We ran PBEsol on GeSiTaV2Zr in #6 ((2,2) superlattice) and found that its density of states within about 0.4 eV of the Fermi level is 0.499 states/eV per atom.
When Co2CuGa2Ti in #38 is calculated with r2SCAN, the density of states within about 0.4 eV of the Fermi level is 0.574 states/eV per atom.
When a 2D sheet of Ga2Mg2S5 (2L, θ = 180°, S atop S) is calculated with HSE06+D3, the theoretical smallest direct gap is 2.488 eV and the binding energy of the two layers is 0.146 J/m².
We ran PET-MAD-S 1.6 (machine-learned potential) on ordered Sr0.5Ca0.5Pt2Sb2 in #99 ((1,1) superlattice) and found that its highest zone-centre vibration of the computed cell is 192.6 cm⁻¹.
We ran MVS on CoLa2Ni in #187 ((4,4) superlattice) (remark: doubtful) and found that its net magnetic moment is 0.1 μB per atom.
When In2PbSrZn in #107 is calculated with HSE06 (remark: doubtful: it includes the strain energy of another functional's geometry), the formation energy is -0.3 eV per atom.
We ran rSCAN on Hf2InTi2 in #47 ((1,1) superlattice) and found that its theoretical band gap is 0.0 eV.
We ran PBEsol on BiInSe2 in #166 and found that its volume is 27 Å³ per atom.